An O atom (bonded to 2 In and 2 Zn; 3.25 Å from the defect) at interstitial H (charge +1; as a hydroxyl; nearest metals Zn at 2.5 Å, In at 2.6 Å, Zn at 2.6 Å, In at 2.8 Å and In at 3.0 Å) in amorphous InGaZnO4 of low density (4.75 g/cm³) was studied in LAK on r2SCAN geometries (remark: such values missed their lab check; a learned potential made the glass), where its oxygen-17 quadrupolar coupling C_Q equals 2.98 MHz.